Simulation summary

r²SCAN+rVV10 gives the band of the C-C stretch of CH3 bonded to C (mixed with the rock of CH3 bonded to C; one mode per cell) at the reacting site before the step O-H* + O-Ru(EtCp)* → (O)2Ru* + EtCpH (earlier: Ru(EtCp)(dmpd) binds at O-H and loses dmpd as Hdmpd; dmpd = 2,4-dimethylpentadienyl) on amorphous SiO2 with 4.1 OH/nm² (cell area 1.5 nm²) (remark: not checked against measurements; one small patch, and a learned potential made the glass) an infrared intensity I_⊥ (per cell, field perpendicular to the surface plane) of 0.1 km/mol.